Crystal & Space group & Case & Theory & Remark & Result & experiment \\
\hline
AuAgSn4 & P4/mmm & - & DFT (r2SCAN) & - & average DOS within approximately ±0.4 eV of the Fermi level 0.478 states/eV per atom; ΔE (vs. Imma phase) 5.21 meV/atom & - \\
Mn3Sn & Pm-3m & - & DFT (r2SCAN) & not the ground state & ρ 7.057 g/cc; mean nearest-neighbour (NN) spacing 2.868 angstrom; lattice constant a 4.056 angstrom; mean distance between the tin site and the 12 closest atoms 2.868 angstrom & - \\
BaSrPdAg3Ga4 & I212121 & +4.5% uniaxial strain along [001] & hybrid DFT (HSE06) & - & computed band gap 0.00 eV & - \\
Ni₅ZnAl₂ & No. 65 & - & DFT (r2SCAN) & - & computed band gap 0.00 eV & - \\
Ba₂ScTaO₆ & No. 123 & - & MACE-MPA-0 (machine-learned potential) & - & elastic tensor component C44 87.29 GPa; Voigt-Reuss-Hill Poisson ratio ν_VRH 0.244; longitudinal wave velocity of the polycrystalline aggregate 6.266 km/s; transverse sound velocity vt of the polycrystalline aggregate 3.647 km/s; Debye temperature from elastic constants 494.1 K & - \\
Fe₂Al₃ & No. 139 & - & MACE-MPA-0 (machine-learned potential) & without LO-TO splitting & ω_max(Γ) 365 cm⁻¹ & - \\
HfZr₂PtAu₂Al₃ & No. 38 & biaxially strained by -1.5% in the (001) plane & DFT (r2SCAN) & - & lattice constant a 4.039 angstrom; lattice parameter b 11.49 angstrom; unit cell dimension c 6.893 angstrom; ρ 10.70 g/cc; mean nearest-neighbour (NN) spacing 2.656 angstrom; shortest Zr nearest-neighbour distance 2.793 angstrom & - \\
CdPd₅Zn₂ & No. 123 & - & DFT (PBEsol) & - & V/N 14.7 Å³/atom & - \\
Nb4HgC2As & P-6m2 & - & BEEF-vdW & - & average DOS within approximately ±0.2 eV of the Fermi level 0.348 states/eV per atom & - \\
Pd₂CuIn & No. 123 & biaxially strained by +2% in the (110) plane & DFT (PBEsol) & - & V/N 15.3 Å³/atom & - \\
V₂Pt₃Zn & No. 123 & biaxially strained by +1.6% in the (110) plane & PET-OMat-S (machine-learned potential) & - & V/N 14.6 Å³/atom & - \\
C₂As₂F₁₂N₂Te₄ & No. 14 & under 2 GPa & rVV10 & - & effective mass of electrons 1.20 m_e & - \\
C₁₈H₄F₄N₄S₄ & No. 2 & under 1.5 GPa & rVV10 & - & computed direct gap Eg,dir 1.348 eV & - \\
Tl₆WO₁₂ & No. 148 & - & DFT (r2SCAN) & - & directionally averaged hole effective mass (harmonic mean) 3.041 m_e & - \\
Nb₂In & No. 139 & - & hybrid DFT (HSE06) & - & average DOS within approximately ±0.2 eV of the Fermi level 0.494 states/eV per atom; mean carrier speed at the Fermi energy 5.133 10⁵ m/s; arithmetic mean of the Voigt and Reuss shear moduli 86.70 GPa; Young's modulus (Voigt–Reuss–Hill average) 216.7 GPa; elastic tensor component C11 244.5 GPa; elastic tensor component C12 124.5 GPa & - \\
HfPd & No. 129 & - & DFT (PBEsol) & - & Debye temperature from elastic constants 261.5 K & - \\
Li₂TlGaSe₄ & No. 40 & - & PET-OMAD-S (machine-learned potential) & - & bulk modulus 32 GPa & - \\
Cu₆Hf₂ZrAs₆ & No. 162 & - & WC & - & average DOS within approximately ±0.4 eV of the Fermi level 0.202 states/eV per atom & - \\
fcc argon & - & - & HSE06+D3 & - & bulk modulus 1 GPa & bulk modulus 2.7 GPa (fcc) \\
Sc₅Fe₄Pd & No. 123 & - & BEEF-vdW & - & net magnetic moment μ 0.55 Bohr magnetons per atom & - \\
lanthanum zirconate pyrochlore & - & biaxially strained by -2% in the (001) plane & HISS & - & computed direct gap Eg,dir 6.381 eV & - \\
MoTlOF2 & P4/mmm & P4/mmm order & HSEsol & - & computed band gap 0.00 eV & - \\
Al4BP5 & I-4m2 & - & DFT (r2SCAN) & - & V/N 18.6 Å³/atom & - \\
Ga₄B₂As₅Sb & No. 156 & - & SevenNet-0 (machine-learned potential) & - & ΔEf -0.03 eV per atom & - \\
La₂Pt₃Hg₃ & No. 38 & biaxially strained by -0.8% in the (001) plane & DFT (r2SCAN) & - & lattice constant a 4.536 angstrom; lattice parameter b 6.118 angstrom; unit cell dimension c 13.27 angstrom; ρ 13.21 g/cc; mean nearest-neighbour (NN) spacing 2.895 angstrom; shortest Pt nearest-neighbour distance 2.813 angstrom & - \\
KMn₂F₇ & No. 65 & - & hybrid DFT (HSE06) & doubtful & computed band gap 2.18 eV & - \\
YGa₃B₄O₁₂ & No. 155 & under 16 GPa & evGW@r²SCAN & - & computed band gap 8.80 eV & - \\
AgPSe & No. 62 & biaxially strained by -1.6% in the (001) plane & DFT (r2SCAN) & - & V/N 22.4 Å³/atom & - \\
CS2 & P42/mnm & - & LDA+SOC & doubtful & directionally averaged hole effective mass (harmonic mean) 1.127 m_e & - \\
CaLaLiIn & No. 216 & - & DFT (r2SCAN) & - & average DOS within approximately ±0.4 eV of the Fermi level 0.592 states/eV per atom & - \\
Ta₃Nb₂Rh & No. 123 & biaxially strained by +0.75% in the (001) plane & GAM & - & average DOS within approximately ±0.2 eV of the Fermi level 0.876 states/eV per atom & - \\
CaSnCd₂O₄ & No. 39 & - & hybrid DFT (HSE06) & doubtful: it includes the strain energy of another functional's geometry & ΔEf -1.51 eV per atom & - \\